Calculated properties

## otherwise unpassivated InN(11-20) surface, reaction CH3* + H* → CH4(g) (recombinative desorption) at two bonded surface atoms (In-CH3 and N-H), surface cell area 1.40 nm²
r2SCAN+rVV10 results
remark: the saddle covers only a later part of the step; the surface rearranged as it relaxed
C-H distance at the transition state (a bond that the reaction forms): 1.39 Å
In-C distance at the transition state (a bond that the reaction breaks): 3.67 Å
N-H distance at the transition state (a bond that the reaction breaks): 1.36 Å
lower bound on the transition state's imaginary frequency: 1437 cm-1

## otherwise H-covered Ge(001)-2×1, reaction CH3* + H* → CH4(g) (recombinative desorption) at the two atoms of one dimer (Ge-CH3 and Sn-H), 2.56 nm² cell
r2SCAN+rVV10 results
remark: the surface rearranged as it relaxed
C-H distance at the transition state (a bond that the reaction forms): 1.56 Å
Ge-C distance at the transition state (a bond that the reaction breaks): 2.21 Å
Sn-H distance at the transition state (a bond that the reaction breaks): 2.31 Å
lower bound on the transition state's imaginary frequency: 1240 cm-1